Simulation summary

rhombohedral Zn8AgCa3 (space group R3m, No. 160)
functional: r2SCAN
EFG tensor eigenvalue Vzz for Ag: 0.39 ×10²¹ V/m²
EFG asymmetry (Ag): 0.00

Rb2BaCd2Se4 (space group C2/m)
functional: r²SCAN+rVV10
EFG tensor eigenvalue Vzz for Rb: 0.43 ×10²¹ V/m²
EFG asymmetry (Rb): 0.64
magnitude of CQ(Rb): 1.38 MHz
highest zero-field quadrupole resonance frequency of the Rb nuclei: 0.736 MHz
EFG tensor eigenvalue Vzz for Ba: 11.3 ×10²¹ V/m²
EFG asymmetry (Ba): 0.12

tetragonal Au5Cu4Mn (space group P4/mmm, No. 123)
functional: r2SCAN
EFG tensor eigenvalue Vzz for Mn: 0.22 ×10²¹ V/m²
EFG asymmetry (Mn): 0.00
magnitude of CQ(Mn): 1.78 MHz
highest zero-field quadrupole resonance frequency of the Mn nuclei: 0.535 MHz

rhombohedral NaBaScB2O6 (space group R-3, No. 148)
functional: r2SCAN
EFG tensor eigenvalue Vzz for Na: 2.18 ×10²¹ V/m²
EFG asymmetry (Na): 0.00
magnitude of CQ(Na): 5.48 MHz
highest zero-field quadrupole resonance frequency of the Na nuclei: 2.74 MHz
EFG tensor eigenvalue Vzz for Ba: 9.91 ×10²¹ V/m²
EFG asymmetry (Ba): 0.00

hexagonal Ni3YB2 (space group P6/mmm, No. 191)
functional: r2SCAN
EFG tensor eigenvalue Vzz for Y: 11.2 ×10²¹ V/m²
EFG asymmetry (Y): 0.00
EFG tensor eigenvalue Vzz for B: -0.62 ×10²¹ V/m²
EFG asymmetry (B): 0.00
magnitude of CQ(B): 0.606 MHz
highest zero-field quadrupole resonance frequency of the B nuclei: 0.303 MHz

hexagonal Zr6GeP2 (space group P-62m, No. 189)
functional: r2SCAN
EFG tensor eigenvalue Vzz for Ge: -6.46 ×10²¹ V/m²
EFG asymmetry (Ge): 0.00
magnitude of CQ(Ge): 30.6 MHz
highest zero-field quadrupole resonance frequency of the Ge nuclei: 5.10 MHz
EFG tensor eigenvalue Vzz for P: 1.44 ×10²¹ V/m²
EFG asymmetry (P): 0.00

rhombohedral Mn3SbP6O24 (space group R3, No. 146)
functional: r²SCAN+U
EFG tensor eigenvalue Vzz for Sb: -0.90 ×10²¹ V/m²
EFG asymmetry (Sb): 0.00
magnitude of CQ(Sb): 11.9 MHz
highest zero-field quadrupole resonance frequency of the Sb nuclei: 3.56 MHz

tetragonal Ga5FeSc (space group P4/mmm, No. 123)
functional: r2SCAN
EFG tensor eigenvalue Vzz for Sc: -0.90 ×10²¹ V/m²
EFG asymmetry (Sc): 0.00
magnitude of CQ(Sc): 4.78 MHz
highest zero-field quadrupole resonance frequency of the Sc nuclei: 1.02 MHz
EFG tensor eigenvalue Vzz for Fe: 1.96 ×10²¹ V/m²
EFG asymmetry (Fe): 0.00

orthorhombic Ga2Au5Ba (space group Immm, No. 71)
functional: r2SCAN
EFG tensor eigenvalue Vzz for Ba: -5.47 ×10²¹ V/m²
EFG asymmetry (Ba): 0.87
magnitude of CQ(Ba): 31.2 MHz
highest zero-field quadrupole resonance frequency of the Ba nuclei: 17.5 MHz
EFG tensor eigenvalue Vzz for Ga: 8.91 ×10²¹ V/m²
EFG asymmetry (Ga): 0.54

tetragonal Ru5Nb3B2 (space group P4/mbm, No. 127)
functional: r2SCAN
EFG tensor eigenvalue Vzz for B: -0.13 ×10²¹ V/m²
EFG asymmetry (B): 0.54
magnitude of CQ(B): 0.131 MHz
highest zero-field quadrupole resonance frequency of the B nuclei: 0.068 MHz

meridianiite (MgSO4·11H2O)
functional: r²SCAN+rVV10
EFG tensor eigenvalue Vzz for S: -0.75 ×10²¹ V/m²
EFG asymmetry (S): 0.89
magnitude of CQ(S): 1.27 MHz
highest zero-field quadrupole resonance frequency of the S nuclei: 0.711 MHz

triclinic C22H18CdN8O8 (space group P-1, No. 2)
functional: r²SCAN+rVV10
EFG tensor eigenvalue Vzz for Cd: 9.54 ×10²¹ V/m²
EFG asymmetry (Cd): 0.24

trigonal SnBaP2Se8 (space group P-3, No. 147)
functional: r²SCAN+rVV10
EFG tensor eigenvalue Vzz for Ba: 1.00 ×10²¹ V/m²
EFG asymmetry (Ba): 0.00
magnitude of CQ(Ba): 5.69 MHz
highest zero-field quadrupole resonance frequency of the Ba nuclei: 2.84 MHz
EFG tensor eigenvalue Vzz for Sn: -0.52 ×10²¹ V/m²
EFG asymmetry (Sn): 0.00

trigonal Cr2PdRbO8 (space group P-3, No. 147)
functional: r2SCAN
EFG tensor eigenvalue Vzz for Rb: 2.10 ×10²¹ V/m²
EFG asymmetry (Rb): 0.20
magnitude of CQ(Rb): 6.78 MHz
highest zero-field quadrupole resonance frequency of the Rb nuclei: 3.41 MHz
EFG tensor eigenvalue Vzz for Cr: 0.94 ×10²¹ V/m²
EFG asymmetry (Cr): 0.26

rhombohedral HfURb2S6 (space group R-3m, No. 166)
functional: r²SCAN+rVV10
EFG tensor eigenvalue Vzz for Hf: -5.09 ×10²¹ V/m²
EFG asymmetry (Hf): 0.00
magnitude of CQ(Hf): 414 MHz
highest zero-field quadrupole resonance frequency of the Hf nuclei: 88.8 MHz

Zn8As5P (space group F-43m)
functional: r2SCAN
EFG tensor eigenvalue Vzz for P: 0.00 ×10²¹ V/m²

Y2Ni3 (space group Fdd2)
functional: r2SCAN
EFG tensor eigenvalue Vzz for Y: 5.63 ×10²¹ V/m²
EFG asymmetry (Y): 0.67

trigonal IrCrAgO6 (space group P-31c, No. 163)
functional: r2SCAN
EFG tensor eigenvalue Vzz for O: -6.84 ×10²¹ V/m²
EFG asymmetry (O): 0.96
magnitude of CQ(O): 4.24 MHz
highest zero-field quadrupole resonance frequency of the O nuclei: 1.13 MHz

Na2PbSnS4 (space group Pmn21)
functional: r²SCAN+rVV10
EFG tensor eigenvalue Vzz for Na: -0.68 ×10²¹ V/m²
EFG asymmetry (Na): 0.43
magnitude of CQ(Na): 1.70 MHz
highest zero-field quadrupole resonance frequency of the Na nuclei: 0.876 MHz
EFG tensor eigenvalue Vzz for Pb: -30.4 ×10²¹ V/m²
EFG asymmetry (Pb): 0.41

hexagonal Al3NiY3Si2 (space group P-62m, No. 189)
functional: r2SCAN
EFG tensor eigenvalue Vzz for Al: -1.53 ×10²¹ V/m²
EFG asymmetry (Al): 0.16
magnitude of CQ(Al): 5.42 MHz
highest zero-field quadrupole resonance frequency of the Al nuclei: 1.62 MHz
EFG tensor eigenvalue Vzz for Si: -3.85 ×10²¹ V/m²
EFG asymmetry (Si): 0.00

monoclinic TcBr3Cl (space group Cc, No. 9)
functional: r²SCAN+rVV10
EFG tensor eigenvalue Vzz for Tc: 3.73 ×10²¹ V/m²
EFG asymmetry (Tc): 0.39
magnitude of CQ(Tc): 11.6 MHz
highest zero-field quadrupole resonance frequency of the Tc nuclei: 1.92 MHz
EFG tensor eigenvalue Vzz for Cl: 16.1 ×10²¹ V/m²
EFG asymmetry (Cl): 0.16

rhombohedral Al4AgYGe2 (space group R-3m, No. 166)
functional: r2SCAN
EFG tensor eigenvalue Vzz for Y: 0.50 ×10²¹ V/m²
EFG asymmetry (Y): 0.00
EFG tensor eigenvalue Vzz for Ag: 1.97 ×10²¹ V/m²
EFG asymmetry (Ag): 0.00
EFG tensor eigenvalue Vzz for Ge: -2.20 ×10²¹ V/m²
EFG asymmetry (Ge): 0.00

C18H24MgN2O10 (space group P-1)
functional: r²SCAN+rVV10
EFG tensor eigenvalue Vzz for N: -5.49 ×10²¹ V/m²
EFG asymmetry (N): 0.76
magnitude of CQ(N): 2.72 MHz
highest zero-field quadrupole resonance frequency of the N nuclei: 2.56 MHz
EFG tensor eigenvalue Vzz for Mg: 0.44 ×10²¹ V/m²
EFG asymmetry (Mg): 0.78

monoclinic Pd5CoSe12 (space group C2/m, No. 12)
functional: r²SCAN+rVV10
EFG tensor eigenvalue Vzz for Co: 1.96 ×10²¹ V/m²
EFG asymmetry (Co): 0.02
magnitude of CQ(Co): 19.9 MHz
highest zero-field quadrupole resonance frequency of the Co nuclei: 4.27 MHz

orthorhombic BiIn2 (space group Immm, No. 71)
functional: r²SCAN+rVV10
EFG tensor eigenvalue Vzz for In: 2.15 ×10²¹ V/m²
EFG asymmetry (In): 0.21
magnitude of CQ(In): 40.0 MHz
highest zero-field quadrupole resonance frequency of the In nuclei: 6.65 MHz
EFG tensor eigenvalue Vzz for Bi: 24.7 ×10²¹ V/m²
EFG asymmetry (Bi): 0.92

tetragonal Gd4Na5Si4O16F (space group I-4, No. 82)
functional: r2SCAN
EFG tensor eigenvalue Vzz for Gd: -12.7 ×10²¹ V/m²
EFG asymmetry (Gd): 0.47
magnitude of CQ(Gd): 389 MHz
highest zero-field quadrupole resonance frequency of the Gd nuclei: 201 MHz
EFG tensor eigenvalue Vzz for Si: 1.11 ×10²¹ V/m²
EFG asymmetry (Si): 0.27

SrAl8 (space group I4/mmm)
functional: r2SCAN
EFG tensor eigenvalue Vzz for Sr: -2.14 ×10²¹ V/m²
EFG asymmetry (Sr): 0.00
magnitude of CQ(Sr): 15.8 MHz
highest zero-field quadrupole resonance frequency of the Sr nuclei: 2.63 MHz

Cu3(PO4)2 (space group P21/c)
functional: r²SCAN+U
EFG tensor eigenvalue Vzz for P: -2.52 ×10²¹ V/m²
EFG asymmetry (P): 0.70

tetragonal Zn2PdRh (space group P4/mmm, No. 123)
functional: r2SCAN
EFG tensor eigenvalue Vzz for Zn: 0.58 ×10²¹ V/m²
EFG asymmetry (Zn): 0.00
magnitude of CQ(Zn): 1.72 MHz
highest zero-field quadrupole resonance frequency of the Zn nuclei: 0.517 MHz

Ni3InAs (space group Pbcm)
functional: r2SCAN
EFG tensor eigenvalue Vzz for In: -13.1 ×10²¹ V/m²
EFG asymmetry (In): 0.28
magnitude of CQ(In): 245 MHz
highest zero-field quadrupole resonance frequency of the In nuclei: 40.5 MHz
EFG tensor eigenvalue Vzz for As: -9.08 ×10²¹ V/m²
EFG asymmetry (As): 0.30

orthorhombic Tl3LiTe2 (space group Ibam, No. 72)
functional: r²SCAN+rVV10
EFG tensor eigenvalue Vzz for Li: 0.048 ×10²¹ V/m²
EFG asymmetry (Li): 0.24
magnitude of CQ(Li): 0.047 MHz
highest zero-field quadrupole resonance frequency of the Li nuclei: 0.024 MHz
EFG tensor eigenvalue Vzz for Te: 5.81 ×10²¹ V/m²
EFG asymmetry (Te): 0.63

tetragonal SnIn4ZrMg2 (space group I4/mmm, No. 139)
functional: r2SCAN
EFG tensor eigenvalue Vzz for Mg: -1.22 ×10²¹ V/m²
EFG asymmetry (Mg): 0.30
magnitude of CQ(Mg): 5.87 MHz
highest zero-field quadrupole resonance frequency of the Mg nuclei: 1.73 MHz
EFG tensor eigenvalue Vzz for Zr: 0.92 ×10²¹ V/m²
EFG asymmetry (Zr): 0.00